Computed values

[ωB97X-D3(BJ)] gaseous ZrCl4(py)⁻, doublet, anion of: tetrachloro(pyridine)zirconium: largest Cl-Zr-N angle = 116 degrees